Calculated properties

HISS gives SrLaRu2Ge2 (P4mm) a density of states within about 0.2 eV of the Fermi energy of 0.541 states/eV per atom, an isotropic shear modulus μ (Hill approximation) of 38.13 GPa, a polycrystalline Young's modulus (Hill) of 91.47 GPa, a C<sub>11</sub> of 180.3 GPa, a C<sub>12</sub> of 53.40 GPa and a C<sub>13</sub> of 29.37 GPa.
r²SCAN predicts that LaBi<sub>2</sub>O<sub>4</sub>Cl (P4/mmm) (+0.5% biaxial strain in the (001) plane) has a conduction-band effective mass of 0.30 m_0.